Crystal	Space group	Case	Method	Remark	Result
α-cristobalite SiO₂ (101) with silanol number α_OH = 4.9 nm⁻² (single silanols)	-	Mn atom (in C3MnO3; bonded to 3 C, and to 2 O of the surface) of the adsorbed product of the step O-H* + Mn(MeCp)(CO)3 → O-Mn(CO)3* + MeCpH, areal coverage of 0.61 per square nanometer	PBEsol ΔSCF on r2SCAN+rVV10 geometries	not checked against measurements; the product may have lower forms; less sure for a transition metal in a compound	core-level Mn 2p3/2 binding-energy shift (relative to Mn bonded to 8 C in gaseous Mn(MeCp)(CO)3) 0.64 eV
orthorhombic HfO₂	Pca2₁, No. 29	N replacing O, on O bonded to 3 Hf at 2.10 Å on average, magnetization 1 μB per cell at charge +2 and 0 μB per cell at charge +1, not the lowest-energy form at charge +2	HISS	this method missed its lab check	transition level above valence band (+2/+1) 2.11 eV; transition level below conduction band (+2/+1) 4.86 eV